Computed values

ScRe5 intermetallic [C2/m] by HSE06 -> computed electronic band gap 0.00 eV
β-O [R-3m] by r²SCANh -> computed electronic band gap 3.61 eV
ZnInGaSe2Te2 [C2] by HSE06 -> computed electronic band gap 1.71 eV
potassium trisulfide (K2S3) [Cmc21], uniaxial [100] strain of +1.6% by GW (G₀W₀@r²SCAN) -> computed electronic band gap 3.22 eV
vanadium gallium carbide V6Ga2C [P4/mmm] by AM05 -> computed electronic band gap 0.00 eV
Co2PtFe4 intermetallic [I4mm] by HSE06 -> computed electronic band gap 0.00 eV
tantalum diarsenide (TaAs2) [C2/m], +1.5% [010]/[001] shear strain by HSE06 -> computed electronic band gap 0.00 eV
rubidium silver arsenide Rb3Ag3As2 [R-3m], at the lattice parameters of K3Ag3As2 by PBE0@PBE -> computed electronic band gap 2.49 eV